DFT results

| Compound | Symmetry | Case | Theory | Remark | Result |
|---|---|---|---|---|---|
| AlY | Cmcm | randomly distributed Al_Y substitutional defects, 6.2 per 100 lattice sites, or 12% of the Y sites, atoms at rest, averaged over directions | LDA + Kubo-Greenwood on PBEsol geometries | even the perfect host changes shape in PBEsol, so it may not keep this structure; the lattice partly rebuilt itself on relaxing; a cell changed shape, which a film might not allow | residual electrical resistivity 139 μΩ-cm; ratio of residual resistivity ρ_0 to defect content 22 μΩ cm per % of sites |
| hexagonal La2O3 | P-3m1 | Si on La's site next to a vacancy of La, charge -2, C1 but nearly Cs symmetry, local vibrational mode: the highest of 5, mainly a stretch of O-Si | r²SCAN | its lab check passed, but had no case like this | harmonic frequency ω 874 cm⁻¹; harmonic frequency with the defect's ²⁸Si replaced by ³⁰Si 861 cm⁻¹; harmonic frequency ω with an O atom 1.64 Å away from the defect's Si labeled as ¹⁸O instead of ¹⁶O 861 cm⁻¹ |
| the third transition state in the aqueous cleavage of the Ti-O bond of TiF3-OSi(OH)3 (a cluster model of a silicate of Ti) by HF with H3O⁺ | - | 3 further explicit waters, etchant at 1 mol/L, its parts already together, a path on which the metal first binds the new group; at this point: Ti-O breaks | B3LYP-D4/C-PCM | - | distance between the central Ti and the leaving O 3.230 angstrom; modulus of the imaginary frequency ω_i 43 cm⁻¹ |
| monoclinic hafnium oxide | P2_1/c | complex formed by N on the O site and Sc on the Hf site, charge +1, spin 1/2, on the O site with 3 Hf at a mean 2.08 Å, about C1 symmetry, nucleus: O with 2 Hf at 2.02 to 2.10 Å and 1 Sc at 2.10 Å, 2.63 Å from the atom with the most spin | r2SCAN on HSE06 geometries | in a test radical the isotropic part was over 25% off the all-electron value | ¹⁷O Fermi contact term -7.09 MHz; ¹⁷O anisotropic hfi parameter (A∥ − a)/2 -4.55 MHz |
| cleavage of the Si-C bond in SiF3-C6H5 by aqueous HF2⁻, a cluster model for as-deposited and plasma-treated low-k dielectrics | - | 3 further explicit waters, etchant at 1 mol/L, associative path | ωB97M-V/SMD//B3LYP-D4 | this method missed its lab check; no saddle was found, so a constrained structure stands in for it | electronic energy of the Si–F bond-forming first transition state with respect to the separated reactants -27.8 kJ/mol |
| dissociation of adsorbed SiBrCH3 into adsorbed CH3 and SiBr on Si/Ti-terminated C54-TiSi2(131) (axis setting a < b < c) | - | - | rev-vdW-DF2 | the saddle has no imaginary mode on a rigid slab; the barrier may be too low, as DFT didn't follow the whole path | length of the breaking C-Si bond in the transition state 3.16 angstrom; q_ads(TS), net Bader charge -0.78 e; ΔZPE‡ (forward) -0.08 eV |
| WC | P-6m2 | WC-type structure, under a constant hydrostatic pressure of 8 GPa, in tension along [2-1-10], other stresses relaxed, stress and strain counted from the hydrostatic state | r²SCAN | not checked against measurements | ideal tensile strength (ITS, first local maximum in true stress) 72.0 GPa; ε_eng at peak tensile stress 22.5 % |
| In2O3 (amorphous) | - | O atom (bonded to 4 In; 2.98 Å from the defect) at an O vacancy (charge 0; the missing O was bonded to 4 In; nearest metals In at 2.0 Å, In at 2.1 Å, In at 2.3 Å, In at 2.8 Å and In at 3.4 Å) | LAK on r2SCAN geometries | such values missed their lab check; a learned potential made the glass; the structure isn't a minimum in HSE06; it may ionize in a larger cell | ¹⁷O quadrupolar coupling constant C_Q -2.32 MHz |
| adsorbed SiH4 on the silicon-terminated (10-12) surface of TaSi2 already bearing 7.9 CH3O per square nanometer | - | 1.53 nm² cell | rev-vdW-DF2 | the surface itself rearranges; the layer rearranges into a lower form than its reference; an adsorbed state may be short-lived; it may split as it lands; the layer has a lower arrangement that the search missed; the search may have missed a lower arrangement of the layer; may include a further rebuilding of the surface | q_ads (Bader) 0.01 e; change in work function due to adsorption 0.07 eV; upper end of the adsorbate's harmonic vibrational spectrum 2188 cm⁻¹ |
| Si0.5Ge0.5(100), with OH on each dimer's Si and H on its Ge, on alternate sides of the row | - | C atom (in C2H5Zn; bonded to 2 H, C and Zn) of the adsorbed product of the step O-H* + ZnEt2 → O-ZnEt* + C2H6, coverage 0.82 per nm² | r2SCAN+rVV10 | one random arrangement of the alloy; the product may have lower forms | internuclear distance of the carbon-hydrogen bond 1.09 angstrom; d_C-C 1.53 angstrom; internuclear distance of the carbon-zinc bond 1.91 angstrom; height h above the top non-H atom of the adsorbate-free slab 2.0 angstrom |
| wet-chemical scission of the organosilicate low-k model compound Si(CH3)2(OH)–OSiH3 at its Si–O bond by OH⁻ plus N(CH3)4⁺ in aqueous medium | - | 3 further explicit waters, etchant at 1 mol/L, its parts already together, associative path | ωB97M-V/SMD//B3LYP-D4 | this method missed its lab check | gas-phase electronic contribution to ΔG‡ at 25 °C 30.6 kJ/mol; implicit solvation contribution to the free energy barrier at 25 °C 29.9 kJ/mol; zero-point energy contribution to the Gibbs free energy of activation at 25 °C -2.4 kJ/mol; thermal enthalpy contribution to ΔG‡ at 25 °C -3.1 kJ/mol; -TΔS term in the Gibbs free energy barrier at 25 °C 7.0 kJ/mol |
| Mo3Al | Pm-3n | Ru migration by the vacancy mechanism, on Mo's site, paired with a vacancy of Mo | r²SCAN | - | ruthenium Bader net charge in the minimum-energy state -1.50 e; μ(Ru) in the lowest-energy state 0 μB; relaxation volume Ω_rel of the lowest-energy state -6.4 Å^3; shortest Ru-Mo distance in the lowest-energy state 2.48 angstrom; shortest Ru-Al distance in the lowest-energy state 2.70 angstrom |
| tungsten disulfide (WS2) | P6_3/mmc | 2H polytype, in shear on (0001) along [2-1-10], other stresses relaxed | optB88-vdW | not checked against measurements | critical engineering shear strain at the stress peak 6.5 % |
| molybdenum (Mo) | Im-3m | ordered alloy formed by replacing 1 out of every 16 Mo atoms with V, neutral Mo15V cell of symmetry Pm-3m, in tension along [100], other stresses relaxed | PBEsol | not checked against measurements; earlier instabilities weren't tested | ideal tensile strength (ITS, first local maximum in true stress) 29.9 GPa; ε_eng at peak tensile stress 12.5 % |
| porous low-k organosilicate glass (SiCOH) with two methyl groups per three Si atoms (simulated as Si27C18O45H54) | - | reaction Si-CH3 + HBr → Si-Br + CH4 of one molecule with one Si-CH3 bond, at one 1.84 Å bond picked as typical, with the attacked Si bonded to 3 O and 1 C, and the leaving C to 3 H and 1 Si at angles of 110°, 111° and 111° to the bond | transition-state theory on r2SCAN+rVV10 | not checked against measurements; the glass is a bond-switching model; may be several orders of magnitude too high; no tunnelling or back reaction | log10(k/s⁻¹) at 25 °C, with the molecule already next to the bond -19.6; common logarithm of the rate per bond in s⁻¹ at sorption equilibrium with 1 bar of gas at 25 °C -21.0 |
| gas-phase ligand exchange SiH3N(CH3)2 + Si(CH3)3(N(CH3)2) → SiH2(N(CH3)2)2 + SiH(CH3)3 | - | - | ωB97X-D3(BJ) | - | reaction entropy ΔS_r (298 K, 1 bar) -13.8 J/(mol K); vibrational zero-point term in Δ_rH 2.4 kJ/mol |